Calculated properties

At the r²SCAN level, HfPd6Te (P4/mmm, #123) shows an interband ε_2 at 3 eV of 17 and an interband ε_2 at 5 eV of 9.1.
At the r²SCAN level, La3NiZn3 (Imm2, #44) shows an interband ε_2 at 3 eV of 8.8 and an interband ε_2 at 5 eV of 6.1.
At the r²SCAN level, MgTiPtCu (F-43m, #216) shows an interband ε_2 at 3 eV of 11 and an interband ε_2 at 5 eV of 7.3.
According to r²SCAN, La2ScPd3Al4 (P-4m2) has an interband ε_2 at 3 eV of 7.7 and an interband ε_2 at 5 eV of 5.9.
At the r²SCAN level, Ni5CuB2 (Immm, #71) shows an interband ε_2 at 0.5 eV of 106, an interband ε_2 at 0.75 eV of 54, an interband ε_2 at 1 eV of 33, an interband ε_2 at 1.25 eV of 27, an interband ε_2 at 1.5 eV of 23 and an interband ε_2 at 2 eV of 17.
At the r²SCAN level, Zr5Sn4 (P63/mcm) shows an interband ε_2 at 0.5 eV of 34, an interband ε_2 at 0.75 eV of 34, an interband ε_2 at 1 eV of 26, an interband ε_2 at 1.25 eV of 23, an interband ε_2 at 1.5 eV of 22 and an interband ε_2 at 2 eV of 20.
At the r²SCAN level, beta-brass (CuZn) (Pm-3m) shows an interband ε_2 at 0.5 eV of 0.12, an interband ε_2 at 0.75 eV of 0.05, an interband ε_2 at 1 eV of 0.03, an interband ε_2 at 1.25 eV of 0.02, an interband ε_2 at 1.5 eV of 0.02 and an interband ε_2 at 2 eV of 0.02.
At the r2SCAN+rVV10 level, TlCuTe (P-6m2, #187) shows an interband ε_2 at 0.5 eV of 1.3, an interband ε_2 at 0.75 eV of 0.41, an interband ε_2 at 1 eV of 0.19, an interband ε_2 at 1.25 eV of 0.15, an interband ε_2 at 1.5 eV of 0.38 and an interband ε_2 at 2 eV of 2.9.
At the r²SCAN level, Ba2Ag6ZnSn (R-3m, #166) shows an interband ε_2 at 0.5 eV of 80, an interband ε_2 at 0.75 eV of 38, an interband ε_2 at 1 eV of 31, an interband ε_2 at 1.25 eV of 26, an interband ε_2 at 1.5 eV of 23 and an interband ε_2 at 2 eV of 13.
According to r²SCAN, TiCoPtAl (F-43m, #216) has an interband ε_2 at 3 eV of 21 and an interband ε_2 at 5 eV of 9.4.
At the r²SCAN level, FePdGa2 (P4/mmm, #123) shows an interband ε_2 at 3 eV of 12 and an interband ε_2 at 5 eV of 10.
According to r²SCAN, Pd2ZrGa (Fm-3m, #225) has an interband ε_2 at 3 eV of 11 and an interband ε_2 at 5 eV of 15.
At the r2SCAN+rVV10 level, IrNb3S8 (C2/m, #12) shows an interband ε_2 at 0.5 eV of 35, an interband ε_2 at 0.75 eV of 14, an interband ε_2 at 1 eV of 8.3, an interband ε_2 at 1.25 eV of 6.2, an interband ε_2 at 1.5 eV of 8.5 and an interband ε_2 at 2 eV of 7.5.
According to r²SCAN, AgAu5Sn6 (C2/m, #12) has an interband ε_2 at 3 eV of 9.7 and an interband ε_2 at 5 eV of 3.7.
At the r²SCAN level, Mg2ZrRh3 (P4/mmm) shows an interband ε_2 at 3 eV of 11 and an interband ε_2 at 5 eV of 11.
At the r²SCAN level, Ba3CaCu (Pm-3m, #221) shows an interband ε_2 at 3 eV of 3.8 and an interband ε_2 at 5 eV of 2.7.
At the r²SCAN level, YNi2Ga2 (I4/mmm, #139) shows an interband ε_2 at 3 eV of 10 and an interband ε_2 at 5 eV of 6.7.
At the r²SCAN level, TaCu4Au5 (P4/mmm) shows an interband ε_2 at 0.5 eV of 118, an interband ε_2 at 0.75 eV of 68, an interband ε_2 at 1 eV of 45, an interband ε_2 at 1.25 eV of 20, an interband ε_2 at 1.5 eV of 11 and an interband ε_2 at 2 eV of 10.
At the r²SCAN level, CaAg8 (I4/mmm, #139) shows an interband ε_2 at 3 eV of 1.6 and an interband ε_2 at 5 eV of 4.5.
At the r2SCAN+rVV10 level, Cs3Bi2 (C2/c, #15) shows an interband ε_2 at 0.5 eV of 3.1, an interband ε_2 at 0.75 eV of 0.38, an interband ε_2 at 1 eV of 0.99, an interband ε_2 at 1.25 eV of 3.7, an interband ε_2 at 1.5 eV of 4.0 and an interband ε_2 at 2 eV of 1.9.
At the r²SCAN level, Sc3SeS3 (I4132) shows an interband ε_2 at 3 eV of 8.2 and an interband ε_2 at 5 eV of 7.2.
According to r2SCAN+rVV10, wurtzite HgS (P6_3mc, #186) has an interband ε_2 at 3 eV of 4.6 and an interband ε_2 at 5 eV of 5.1.
According to r²SCAN, Sr2Ni4GeP3 (P4mm, #99) has an interband ε_2 at 0.5 eV of 56, an interband ε_2 at 0.75 eV of 32, an interband ε_2 at 1 eV of 20, an interband ε_2 at 1.25 eV of 14, an interband ε_2 at 1.5 eV of 15 and an interband ε_2 at 2 eV of 7.7.
At the r²SCAN level, hexagonal WN (P-6m2, #187) shows an interband ε_2 at 3 eV of 6.2 and an interband ε_2 at 5 eV of 9.6.
At the r²SCAN level, CaLaNiRh (Amm2) shows an interband ε_2 at 0.5 eV of 57, an interband ε_2 at 0.75 eV of 53, an interband ε_2 at 1 eV of 40, an interband ε_2 at 1.25 eV of 28, an interband ε_2 at 1.5 eV of 23 and an interband ε_2 at 2 eV of 19.
At the r²SCAN level, Ni5B3 (I4/mcm) shows an interband ε_2 at 3 eV of 7.8 and an interband ε_2 at 5 eV of 8.7.
At the r²SCAN level, Y3Pt4Zn2 (C2/m, #12) shows an interband ε_2 at 3 eV of 13 and an interband ε_2 at 5 eV of 6.1.
According to r²SCAN, Rh3IrGa4 (P4/mmm, #123) has an interband ε_2 at 3 eV of 12 and an interband ε_2 at 5 eV of 5.0.
According to r²SCAN, Mg6AlSn (P4/mmm, #123) has an interband ε_2 at 0.5 eV of 49, an interband ε_2 at 0.75 eV of 21, an interband ε_2 at 1 eV of 51, an interband ε_2 at 1.25 eV of 43, an interband ε_2 at 1.5 eV of 38 and an interband ε_2 at 2 eV of 28.
According to r²SCAN, SrCu2In5 (Immm, #71) has an interband ε_2 at 0.5 eV of 47, an interband ε_2 at 0.75 eV of 52, an interband ε_2 at 1 eV of 43, an interband ε_2 at 1.25 eV of 53, an interband ε_2 at 1.5 eV of 45 and an interband ε_2 at 2 eV of 29.
According to r²SCAN, ScAgZn4 (P6/mmm, #191) has an interband ε_2 at 0.5 eV of 80, an interband ε_2 at 0.75 eV of 79, an interband ε_2 at 1 eV of 45, an interband ε_2 at 1.25 eV of 30, an interband ε_2 at 1.5 eV of 17 and an interband ε_2 at 2 eV of 13.
At the r²SCAN level, AgGa3Al2 (C2/m, #12) shows an interband ε_2 at 3 eV of 8.1 and an interband ε_2 at 5 eV of 1.9.